Calculated properties

Compound, System, Functional, Remark, q_Bader of the reacting Hf atom at the transition state [e], q_Bader of the reacting O atom at the transition state [e], q_Bader of the reacting Mo atom at the transition state [e], q_Bader of the reacting Cl atom at the transition state [e]
amorphous HfO2 with 6.7 OH per nm², "reaction MoCl5 → MoCl4* + Cl* at a full inhibitor layer of ethanol (bound by EtOH + OH* → C2H5O* + H2O; 5.9 per nm²), less one molecule per cell,, 1.19 nm² cell", r2SCAN+rVV10, one patch of a glass that a learned potential made, 2.70, -1.29, 1.94, -0.64